First-principles data

Compound; Space group; System; Functional; Calculated energy band gap [eV]
NaNbWO6; P-421m; +1% biaxial strain in the (001) plane, other dimensions held; DFT-r2SCAN; 2.78